Computed values

Calculations on CsGd2Ag3Te5 (cesium gadolinium silver telluride) (space group Cmcm, #63) with r2SCAN+rVV10 yield an average Bader volume of Cs of 36.9 Å3, an average Bader volume of Ag of 23.0 Å3, an average Bader volume of Gd of 18.8 Å3 and an average Bader volume of Te of 39.9 Å3.
With r²SCAN, we obtain for CaLaSi (calcium lanthanum silicide) (space group Pnma, #62) an ωp of 1.10 eV, an rms band velocity at the Fermi level of 2.25 ×10⁵ m/s, a ρ·λ of 104 ×10⁻¹⁶ Ω m², a minimum plasma frequency of 0.70 eV, a maximum plasma frequency of 1.30 eV and a resistivity × MFP along the best axis of 81.6 ×10⁻¹⁶ Ω m².
Calculations on tin-119 Mössbauer spectra of HfNi2Sn2 intermetallic (space group P4/nmm, #129) with r²SCAN yield a mean IS (vs. CaSnO3 or SnO2) of 1.53 mm/s.
Calculations on Ca2PbGeCl8 (space group P2/m, #10) with r2SCAN+rVV10 yield a VB1–VB2 splitting of 0.35 eV.
With r2SCAN+rVV10, we obtain for Ba2InBiO (barium indium bismuth oxide) (space group P21/m, #11) a CBM effective mass of 0.18 m₀.
With r2SCAN+U, we obtain for Nd2NiO4 (neodymium nickel oxide) (space group I4/mmm, #139) a Vzz at the Ni nucleus of 11.3 ×10²¹ V/m², a quadrupole asymmetry parameter for nickel of 0.00, a Ni quadrupolar coupling constant CQ (absolute value) of 44.4 MHz and a Ni NQR frequency ν_NQR (highest line) of 22.2 MHz.
Calculations on C4H4BaO6 (space group P21/c, #14) with r2SCAN+rVV10 yield an oxygen 2p occupation number per atom of 4.8 and an O 2p-band center vs. VBM (occupied states) of -3.05 eV.
Calculations on NbNi4Pt intermetallic (space group F-43m, #216) with r²SCAN yield a mean Ni spin magnetic moment including the spin polarization it induces of 0.25 μ_B.
With r²SCAN, we obtain for Ni3Cu2Zn2 intermetallic (space group C2/m, #12) a formation energy of -0.1 eV/atom.
With r²SCAN, we obtain for BaAu2Al3 intermetallic (space group Cmcm, #63) a R(450 nm) of 59 %, a R(550 nm) of 60 %, a R(633 nm) of 61 % and a R(650 nm) of 61 %.
With r²SCAN, we obtain for SrLa2Zn6 intermetallic (space group P6/mmm, #191) an absorption cross section per unit volume of a small sphere in water from 400 to 700 nm of 31 μm²/μm³ and an absorption cross section per unit volume of a small sphere in water from 700 to 1350 nm of 4.9 μm²/μm³.
Calculations on Mg5Ta3N8 (space group R-3m) with r²SCAN yield a N(EF) of 0.16 per eV per atom.
With r²SCAN, we obtain for FeZn8 intermetallic (space group I4/mmm, #139) a d ln μ/d ln V of the magnetic moment μ of 0.98 and a bulk modulus of 102 GPa.
With r²SCAN, we obtain for Mg2Ag3Ga2 (space group C2/m) an atomic volume of 19 Å³/atom.
With r2SCAN+rVV10, we obtain for Ag2HgICl3 (space group Cm, #8) a hole effective mass at 2° from the c axis of 1.1 m₀, a hole effective mass along the b axis of 2.8 m₀ and a m* of holes at 2° from the normal to (100) of 3.2 m₀.
With r²SCAN, we obtain for BaMgGa3 (space group Cmcm) a formation energy of -0.4 eV/atom.